Computed values

r2SCAN+rVV10 gives AgAuSc2O4 in R-3m a theoretical band gap of 1.78 eV.
r2SCAN predicts that the LuHf2Os6 (01-12) surface in R-3m, rhombohedral has a surface energy of 2.77 J/m2.